DFT results

When TaNb3N4 (P21/m) (at 6 GPa) is calculated with r2SCAN meta-GGA (remark: doubtful: the cell's symmetry or starting geometry may have kept it from a lower structure), the maximum first-shell bond length around nitrogen is 2.319 Å and the ΔV/V$_{0}$ is -2.270 %. We ran r²SCAN+D3(BJ) on C28H14Cl2N4 (P-1) (+0.75% biaxial strain in the (001) plane) and found that its maximum first-shell bond length around nitrogen is 1.323 Å and its out-of-plane strain normal to (001) is -0.711 %. We ran HSE06 hybrid DFT on Th$_{4}$N$_{2}$Bi$_{2}$SO (C222, no. 21) (biaxially strained by +1.5% in the (100) plane) and found that its maximum first-shell bond length around nitrogen is 2.476 Å and its out-of-plane strain normal to (100) is -0.848 %. We ran r²SCAN+D3(BJ) on C$_{8}$H$_{6}$BrN$_{3}$O$_{2}$ (P-1, no. 2) (under 2 GPa) and found that its maximum first-shell bond length around nitrogen is 1.426 Å and its ΔV/V$_{0}$ is -10.07 %. We ran HSE06 hybrid DFT on ScIn3AlN5 (Imm2) (+3% biaxial strain in the (001) plane) and found that its maximum first-shell bond length around nitrogen is 2.167 Å and its out-of-plane strain normal to (001) is -4.582 %. When C$_{5}$H$_{5}$N$_{3}$O (P-1, no. 2) is calculated with r²SCAN+D3(BJ), the maximum first-shell bond length around nitrogen is 1.335 Å. When orthorhombic BeSiN2 (Pna21) is calculated with DFT (PBEsol), the maximum first-shell bond length around nitrogen is 1.776 Å. We ran r2SCAN meta-GGA on W$_{3}$Mo$_{2}$N$_{5}$ (Cm, no. 8) (biaxially strained by +0.5% in the (001) plane) and found that its maximum first-shell bond length around nitrogen is 2.253 Å and its out-of-plane strain normal to (001) is -0.434 %.